Computed values

Compound & System & Theory & Remark & Result \\
\hline
fully F-covered Si(111) (one terminal F per top Si) & surface Si atom (bonded to F and 3 Si; 1.6 Å below the surface's top heavy atom; one of 9 alike) & PBEsol ΔSCF on r²SCAN+rVV10 geometries & an idealized termination & core-level Si 2p3/2 binding energy (from the vacuum level, calibrated to one measured line) 106.90 eV; core-level Si 2p3/2 binding-energy shift (relative to the substrate's own line) 0.84 eV \\
α-cristobalite SiO2(101) surface with 2.4 OSi(CH3)3 and 2.4 OH groups per nm² & surface Si atom (bonded to O and 2 C, and to O of the adsorbate; 1.4 Å below the adsorbate-free surface's top heavy atom) beside reacted acetic acid (turned into C3H7O2 (with CH3 from the slab, on Si)), surface coverage 0.61 nm⁻² & PBEsol ΔSCF on r²SCAN+rVV10 geometries & its lab check passed, but had no case like this; one of several forms of this termination; other products may be lower & core-level Si 2p3/2 binding energy (from the vacuum level of the adsorbate-free surface, calibrated to one measured line) 106.40 eV; core-level Si 2p3/2 binding-energy shift (relative to the substrate's own line) -1.18 eV \\